Relaxed structures from a DFT study of interstitial Al at the 90° Shockley partial in Si (Fd-3m)

They can include metastable forms and reference structures, such as a clean host or a free molecule. Learned potentials proposed many of the starting structures, and made any amorphous part.

The defect in the dipole's cell (AlSi576, charge +3), relaxed in r2SCAN:
577
Lattice="18.8433 -18.9121 -0.0004 21.0148 18.9121 -0.0003 0 0 15.3992" pbc="T T T"
Si 16.446 -12.998 0.04
Si 23.079 -12.987 0.046
Si 18.663 -12.206 0.039
Si 25.254 -12.151 0.042
Si 11.925 -9.858 0.028
Si 18.631 -9.844 -0.001
Si 7.478 -6.652 0.046
Si 9.708 -5.792 0.043
Si 31.825 -2.905 0.048
Si 30.687 5.845 0.003
Si 32.935 6.652 0.033
Si 26.253 9.064 0.001
Si 28.49 9.864 0.025
Si 15.193 12.158 0.008
Si 21.77 12.205 0.031
Si 17.387 12.94 0.011
Si 23.983 12.996 0.042
Si 17.331 15.274 0.02
Si 21.008 -16.151 0.094
Si 16.55 -15.358 0.081
Si 9.701 -3.376 0.066
Si 5.085 -2.749 0.102
Si 38.059 -0.398 0.126
Si 35.836 0.391 0.129
Si 35.352 2.727 0.08
Si 8.643 2.896 0.131
Si 4.345 3.569 0.1
Si 23.889 15.357 0.081
Si 19.481 16.148 0.068
Si 2.501 0.404 0.178
Si 4.753 -0.393 0.254
Si 9.091 0.619 0.53
Si 11.358 0.626 1.424
Si 15.733 -0.401 1.695
Si 28.764 -0.425 1.731
Si 13.147 -3.48 1.824
Si 19.886 -3.549 1.838
Si 26.443 -3.541 1.844
Si 28.662 -2.796 1.85
Si 15.444 -2.748 1.823
Si 22.119 -2.74 1.836
Si 22.361 -0.385 1.784
Si 17.991 0.39 1.763
Si 24.602 0.417 1.752
Si 18.275 2.74 1.822
Si 24.936 2.759 1.846
Si 11.771 2.908 1.783
Si 20.509 3.543 1.837
Si 13.985 3.594 1.804
Si 14.049 5.933 1.846
Si 15.265 -9.877 1.924
Si 21.945 -9.837 1.923
Si 28.515 -9.796 1.873
Si 17.501 -9.08 1.917
Si 24.143 -9.025 1.916
Si 30.721 -6.799 1.871
Si 17.543 -6.709 1.878
Si 24.165 -6.676 1.883
Si 13.082 -5.861 1.877
Si 19.775 -5.913 1.874
Si 26.373 -5.891 1.866
Al 32.709 -1.143 1.949
Si 27.229 3.505 1.851
Si 20.628 5.903 1.874
Si 27.317 5.881 1.893
Si 29.576 6.641 1.945
Si 16.256 6.696 1.867
Si 22.857 6.699 1.884
Si 9.682 6.8 1.864
Si 16.287 9.042 1.906
Si 22.902 9.062 1.919
Si 11.904 9.797 1.872
Si 18.489 9.832 1.916
Si 25.131 9.85 1.93
Si 17.696 -16.149 2.008
Si 19.896 -15.35 2.011
Si 19.782 -12.992 1.968
Si 15.27 -12.264 1.955
Si 21.982 -12.195 1.964
Si 10.809 -9.031 1.951
Si 10.826 -6.626 1.956
Si 32.919 -6.053 1.953
Si 6.326 -5.886 1.977
Si 32.968 -3.712 1.979
Si 6.257 -3.514 2.015
Si 35.178 -2.898 1.994
Si 8.477 -2.652 2.026
Si 31.712 2.716 1.966
Si 5.438 2.767 2.036
Si 34.08 3.382 1.984
Si 7.568 3.662 2.043
Si 34.043 5.804 1.962
Si 7.503 5.994 1.972
Si 29.601 9.042 1.951
Si 18.468 12.184 1.954
Si 25.116 12.22 1.964
Si 20.662 12.991 1.963
Si 20.565 15.348 2.002
Si 22.76 16.148 2.015
Si 34.982 -0.561 2.076
Si 1.437 -0.403 2.1
Si 39.048 0.405 2.086
Si 30.904 0.489 2.133
Si 5.817 0.421 2.202
Si 8.094 -0.315 2.39
Si 12.37 -0.31 3.418
Si 14.661 0.401 3.596
Si 29.656 -3.734 3.746
Si 12.027 -2.652 3.74
Si 19.056 -0.404 3.701
Si 25.538 -0.394 3.721
Si 21.301 0.407 3.719
Si 27.738 0.38 3.66
Si 14.99 2.746 3.723
Si 17.211 3.532 3.749
Si 10.77 3.757 3.733
Si 18.623 -9.852 3.846
Si 25.223 -9.818 3.845
Si 14.157 -9.063 3.843
Si 20.838 -9.058 3.841
Si 27.422 -9.041 3.799
Si 14.191 -6.679 3.805
Si 20.867 -6.698 3.805
Si 27.421 -6.718 3.787
Si 29.645 -6.044 3.785
Si 16.443 -5.912 3.798
Si 23.079 -5.896 3.802
Si 16.544 -3.547 3.755
Si 23.173 -3.541 3.77
Si 18.802 -2.759 3.76
Si 25.386 -2.748 3.765
Si 28.289 2.698 3.81
Si 21.588 2.758 3.766
Si 23.842 3.556 3.775
Si 17.321 5.891 3.79
Si 23.96 5.918 3.81
Si 10.774 6.062 3.779
Si 12.995 6.735 3.776
Si 19.537 6.686 3.803
Si 26.21 6.69 3.823
Si 19.58 9.044 3.84
Si 13 9.055 3.801
Si 15.199 9.824 3.833
Si 21.792 9.843 3.849
Si 21.008 -16.152 3.944
Si 16.531 -15.368 3.912
Si 16.435 -13.007 3.883
Si 23.079 -12.989 3.895
Si 18.654 -12.214 3.882
Si 25.254 -12.154 3.89
Si 11.92 -9.865 3.871
Si 7.479 -6.654 3.897
Si 9.709 -5.792 3.893
Si 9.702 -3.377 3.916
Si 31.792 -2.845 3.934
Si 35.326 2.72 3.916
Si 30.628 3.43 3.934
Si 4.344 3.569 3.949
Si 30.674 5.831 3.902
Si 32.926 6.641 3.885
Si 26.252 9.067 3.854
Si 28.491 9.862 3.879
Si 15.185 12.161 3.891
Si 21.77 12.204 3.886
Si 17.377 12.946 3.899
Si 23.983 12.994 3.895
Si 23.89 15.356 3.934
Si 19.463 16.15 3.938
Si 5.086 -2.75 3.952
Si 37.979 -0.401 4.021
Si 2.504 0.404 4.029
Si 8.644 2.896 3.981
Si 17.311 15.281 3.972
Si 4.756 -0.394 4.103
Si 35.716 0.377 4.071
Si 31.135 -0.569 4.332
Si 9.094 0.619 4.379
Si 11.359 0.626 5.273
Si 28.924 -0.637 5.367
Si 15.732 -0.401 5.549
Si 17.989 0.389 5.622
Si 11.77 2.909 5.634
Si 28.517 -9.79 5.723
Si 30.735 -6.779 5.721
Si 17.549 -6.697 5.729
Si 24.149 -6.701 5.73
Si 13.083 -5.862 5.726
Si 19.78 -5.907 5.727
Si 26.355 -5.938 5.712
Si 26.412 -3.606 5.681
Si 13.148 -3.481 5.673
Si 19.886 -3.546 5.694
Si 28.63 -2.929 5.668
Si 15.445 -2.749 5.675
Si 22.116 -2.741 5.696
Si 22.332 -0.386 5.666
Si 24.557 0.427 5.661
Si 18.274 2.74 5.675
Si 24.922 2.767 5.712
Si 20.507 3.543 5.694
Si 27.211 3.525 5.736
Si 13.984 3.594 5.655
Si 14.048 5.933 5.699
Si 20.628 5.903 5.727
Si 16.254 6.698 5.717
Si 22.857 6.699 5.739
Si 9.684 6.805 5.713
Si 11.903 9.815 5.72
Si 17.682 -16.148 5.849
Si 13.079 -13.024 5.812
Si 19.774 -12.996 5.813
Si 15.307 -12.218 5.804
Si 21.975 -12.203 5.812
Si 15.284 -9.846 5.773
Si 21.936 -9.847 5.771
Si 17.515 -9.062 5.766
Si 10.811 -9.034 5.8
Si 24.133 -9.043 5.765
Si 10.828 -6.628 5.804
Si 32.911 -5.961 5.796
Si 6.328 -5.887 5.828
Si 31.931 2.684 5.842
Si 34.168 3.515 5.836
Si 27.31 5.895 5.757
Si 7.504 5.996 5.822
Si 29.57 6.653 5.82
Si 16.284 9.044 5.758
Si 29.6 9.049 5.81
Si 22.902 9.062 5.772
Si 18.489 9.827 5.773
Si 25.132 9.849 5.784
Si 18.467 12.175 5.82
Si 25.117 12.219 5.815
Si 20.658 12.992 5.814
Si 19.886 -15.353 5.855
Si 32.884 -3.619 5.857
Si 6.259 -3.515 5.864
Si 35.021 -2.767 5.858
Si 8.479 -2.652 5.876
Si 1.437 -0.401 5.944
Si 39.049 0.409 5.932
Si 5.441 2.769 5.884
Si 7.57 3.665 5.892
Si 20.564 15.351 5.858
Si 22.759 16.149 5.865
Si 34.6 -0.428 5.985
Si 5.823 0.423 6.048
Si 32.306 0.343 6.134
Si 8.098 -0.315 6.239
Si 12.368 -0.31 7.268
Si 28.011 0.323 7.373
Si 14.657 0.402 7.448
Si 25.72 -0.393 7.504
Si 27.422 -6.726 7.641
Si 29.643 -6.049 7.639
Si 16.446 -5.908 7.649
Si 29.654 -3.746 7.615
Si 16.545 -3.544 7.608
Si 23.2 -3.53 7.618
Si 18.803 -2.757 7.616
Si 12.027 -2.653 7.59
Si 25.422 -2.739 7.603
Si 19.05 -0.403 7.566
Si 21.293 0.407 7.595
Si 14.987 2.746 7.574
Si 28.377 2.669 7.615
Si 21.586 2.758 7.623
Si 17.207 3.533 7.6
Si 23.84 3.557 7.64
Si 10.769 3.761 7.583
Si 17.318 5.891 7.639
Si 10.773 6.066 7.629
Si 12.993 6.744 7.626
Si 12.998 9.067 7.649
Si 16.448 -12.99 7.735
Si 23.077 -12.99 7.744
Si 18.665 -12.204 7.733
Si 25.253 -12.156 7.74
Si 11.926 -9.853 7.724
Si 18.631 -9.842 7.696
Si 25.221 -9.821 7.695
Si 14.164 -9.054 7.694
Si 20.846 -9.051 7.691
Si 27.42 -9.045 7.651
Si 7.48 -6.651 7.749
Si 14.194 -6.673 7.657
Si 20.879 -6.69 7.656
Si 23.093 -5.888 7.652
Si 9.711 -5.793 7.742
Si 30.708 5.805 7.737
Si 23.959 5.919 7.666
Si 19.535 6.684 7.654
Si 26.209 6.692 7.685
Si 32.943 6.66 7.736
Si 19.58 9.041 7.692
Si 26.253 9.069 7.71
Si 15.195 9.843 7.677
Si 21.791 9.844 7.699
Si 28.491 9.867 7.734
Si 15.17 12.183 7.718
Si 21.77 12.206 7.734
Si 17.354 12.992 7.73
Si 23.984 12.996 7.743
Si 21.006 -16.151 7.787
Si 16.553 -15.351 7.768
Si 9.704 -3.378 7.764
Si 31.78 -2.868 7.794
Si 5.088 -2.748 7.8
Si 37.958 -0.396 7.842
Si 35.351 2.757 7.773
Si 8.644 2.898 7.831
Si 30.714 3.39 7.75
Si 4.343 3.568 7.796
Si 17.267 15.347 7.779
Si 23.893 15.357 7.782
Si 19.443 16.158 7.778
Si 4.762 -0.392 7.948
Si 2.513 0.407 7.868
Si 35.694 0.401 7.877
Si 31.332 -0.589 8.173
Si 9.094 0.622 8.228
Si 11.358 0.628 9.123
Si 29.091 -0.596 9.205
Si 15.725 -0.401 9.401
Si 26.444 -3.573 9.535
Si 13.147 -3.48 9.525
Si 19.903 -3.541 9.542
Si 28.662 -2.881 9.518
Si 15.442 -2.748 9.526
Si 22.14 -2.737 9.543
Si 22.416 -0.386 9.494
Si 17.979 0.391 9.477
Si 24.684 0.404 9.466
Si 18.269 2.741 9.526
Si 24.967 2.753 9.546
Si 11.77 2.911 9.484
Si 20.501 3.543 9.544
Si 13.982 3.599 9.505
Si 14.046 5.94 9.548
Si 15.291 -9.837 9.624
Si 21.944 -9.839 9.622
Si 28.517 -9.791 9.575
Si 17.522 -9.055 9.617
Si 24.142 -9.032 9.615
Si 30.739 -6.776 9.576
Si 17.557 -6.691 9.579
Si 24.166 -6.686 9.581
Si 13.083 -5.86 9.578
Si 19.789 -5.902 9.577
Si 26.373 -5.912 9.562
Si 27.268 3.483 9.556
Si 20.626 5.901 9.576
Si 27.334 5.865 9.594
Si 16.252 6.704 9.563
Si 22.852 6.703 9.588
Si 9.682 6.805 9.565
Si 16.281 9.05 9.598
Si 22.902 9.066 9.621
Si 11.902 9.819 9.574
Si 18.482 9.842 9.612
Si 25.129 9.856 9.633
Si 18.456 12.198 9.646
Si 17.699 -16.14 9.698
Si 19.899 -15.347 9.705
Si 13.091 -13.012 9.665
Si 19.783 -12.989 9.664
Si 15.317 -12.208 9.656
Si 21.983 -12.196 9.663
Si 10.814 -9.029 9.652
Si 10.828 -6.625 9.656
Si 32.922 -5.973 9.651
Si 6.327 -5.88 9.676
Si 32.874 -3.641 9.702
Si 6.26 -3.51 9.712
Si 35.011 -2.76 9.704
Si 8.48 -2.651 9.725
Si 39.059 0.414 9.745
Si 31.962 2.671 9.699
Si 5.437 2.769 9.734
Si 34.185 3.53 9.69
Si 7.567 3.665 9.742
Si 7.503 5.996 9.673
Si 29.591 6.635 9.654
Si 29.608 9.038 9.654
Si 25.117 12.224 9.664
Si 20.655 12.997 9.658
Si 20.559 15.355 9.693
Si 22.757 16.15 9.707
Si 1.443 -0.399 9.776
Si 34.665 -0.408 9.836
Si 5.825 0.424 9.896
Si 32.393 0.337 10.011
Si 8.099 -0.314 10.088
Si 12.363 -0.309 11.119
Si 28.122 0.298 11.266
Si 14.651 0.403 11.298
Si 12.025 -2.652 11.441
Si 19.073 -0.402 11.399
Si 25.795 -0.387 11.363
Si 21.328 0.404 11.413
Si 14.985 2.747 11.423
Si 17.204 3.537 11.449
Si 10.768 3.76 11.434
Si 18.637 -9.836 11.547
Si 25.225 -9.814 11.546
Si 14.167 -9.05 11.545
Si 20.852 -9.045 11.542
Si 27.423 -9.034 11.502
Si 14.196 -6.67 11.507
Si 20.887 -6.683 11.506
Si 27.431 -6.711 11.492
Si 29.65 -6.022 11.49
Si 16.449 -5.906 11.499
Si 23.102 -5.88 11.502
Si 29.669 -3.712 11.474
Si 16.55 -3.542 11.456
Si 23.218 -3.522 11.471
Si 18.81 -2.755 11.46
Si 25.444 -2.727 11.459
Si 28.401 2.657 11.471
Si 21.597 2.756 11.461
Si 23.853 3.551 11.465
Si 17.316 5.896 11.487
Si 23.964 5.914 11.504
Si 10.773 6.065 11.479
Si 12.991 6.747 11.478
Si 19.534 6.686 11.498
Si 26.214 6.687 11.512
Si 19.579 9.043 11.528
Si 12.996 9.07 11.503
Si 26.254 9.065 11.549
Si 15.2 9.831 11.528
Si 21.79 9.846 11.546
Si 21.007 -16.148 11.641
Si 16.57 -15.342 11.619
Si 16.458 -12.982 11.586
Si 23.079 -12.986 11.596
Si 18.673 -12.198 11.584
Si 25.255 -12.151 11.591
Si 11.929 -9.849 11.575
Si 7.478 -6.648 11.594
Si 9.71 -5.792 11.593
Si 9.701 -3.377 11.616
Si 31.807 -2.857 11.641
Si 5.089 -2.747 11.647
Si 35.375 2.765 11.62
Si 30.732 3.391 11.593
Si 4.344 3.571 11.649
Si 30.718 5.807 11.585
Si 32.95 6.666 11.587
Si 28.49 9.871 11.571
Si 15.181 12.165 11.564
Si 21.77 12.207 11.577
Si 17.362 12.984 11.574
Si 23.983 12.998 11.59
Si 17.28 15.337 11.606
Si 23.894 15.359 11.625
Si 19.456 16.155 11.622
Si 38.027 -0.392 11.675
Si 2.512 0.408 11.709
Si 35.8 0.421 11.69
Si 8.642 2.898 11.681
Si 4.76 -0.391 11.794
Si 31.427 -0.564 12.024
Si 9.089 0.621 12.08
Si 11.354 0.626 12.975
Si 29.188 -0.574 13.184
Si 15.732 -0.4 13.243
Si 22.411 -0.384 13.332
Si 17.989 0.391 13.311
Si 24.673 0.411 13.289
Si 11.769 2.909 13.333
Si 28.517 -9.786 13.425
Si 30.733 -6.759 13.431
Si 17.558 -6.69 13.429
Si 24.171 -6.678 13.432
Si 13.083 -5.86 13.427
Si 19.79 -5.9 13.425
Si 26.379 -5.898 13.414
Si 26.464 -3.556 13.396
Si 13.148 -3.479 13.374
Si 19.902 -3.539 13.39
Si 28.689 -2.856 13.394
Si 15.444 -2.747 13.373
Si 22.139 -2.734 13.388
Si 18.275 2.742 13.37
Si 24.953 2.759 13.384
Si 20.509 3.544 13.385
Si 27.242 3.505 13.374
Si 13.982 3.595 13.354
Si 14.047 5.933 13.396
Si 20.628 5.904 13.421
Si 27.323 5.881 13.431
Si 16.253 6.699 13.416
Si 22.858 6.699 13.431
Si 9.683 6.807 13.415
Si 16.285 9.044 13.449
Si 11.9 9.83 13.426
Si 13.1 -13.007 13.516
Si 19.782 -12.988 13.518
Si 15.324 -12.205 13.507
Si 21.982 -12.194 13.515
Si 15.294 -9.835 13.475
Si 21.946 -9.836 13.473
Si 17.524 -9.054 13.468
Si 10.813 -9.03 13.502
Si 24.144 -9.026 13.466
Si 10.828 -6.625 13.507
Si 32.931 -5.991 13.495
Si 6.326 -5.885 13.525
Si 32.915 -3.664 13.523
Si 35.049 -2.783 13.543
Si 31.984 2.692 13.541
Si 34.204 3.537 13.54
Si 7.503 5.998 13.523
Si 29.574 6.662 13.477
Si 22.902 9.063 13.467
Si 29.601 9.055 13.493
Si 18.49 9.825 13.455
Si 25.131 9.849 13.478
Si 18.472 12.173 13.479
Si 25.116 12.22 13.512
Si 20.662 12.991 13.506
Si 20.574 15.35 13.535
Si 17.696 -16.142 13.556
Si 19.897 -15.346 13.561
Si 6.256 -3.513 13.563
Si 8.476 -2.651 13.576
Si 1.463 -0.398 13.628
Si 34.809 -0.424 13.623
Si 39.09 0.418 13.596
Si 5.438 2.77 13.585
Si 7.568 3.665 13.593
Si 22.767 16.15 13.555
Si 5.814 0.422 13.75
Si 32.622 0.396 13.761
Si 8.091 -0.315 13.939
Si 12.368 -0.31 14.967
Si 14.659 0.401 15.145
Si 27.998 0.361 15.079
Si 19.063 -0.403 15.242
Si 25.713 -0.37 15.223
Si 27.42 -6.712 15.345
Si 16.445 -5.91 15.348
Si 16.546 -3.545 15.304
Si 23.205 -3.522 15.32
Si 18.804 -2.757 15.307
Si 12.026 -2.652 15.29
Si 25.426 -2.718 15.305
Si 31.212 -0.606 15.319
Si 21.312 0.406 15.25
Si 14.989 2.746 15.271
Si 28.335 2.703 15.303
Si 21.594 2.757 15.309
Si 17.21 3.533 15.297
Si 23.85 3.551 15.314
Si 10.768 3.758 15.283
Si 17.321 5.892 15.337
Si 10.773 6.063 15.327
Si 12.994 6.738 15.324
Si 19.537 6.687 15.35
Si 12.999 9.06 15.344
Si 25.224 -9.815 15.396
Si 14.161 -9.058 15.395
Si 20.847 -9.048 15.393
Si 27.421 -9.035 15.352
Si 14.193 -6.675 15.357
Si 20.881 -6.687 15.356
Si 29.637 -6.021 15.354
Si 23.096 -5.88 15.351
Si 29.658 -3.706 15.358
Si 30.651 3.452 15.376
Si 23.962 5.914 15.354
Si 26.213 6.685 15.364
Si 19.58 9.045 15.384
Si 15.201 9.822 15.382
Si 21.792 9.843 15.396
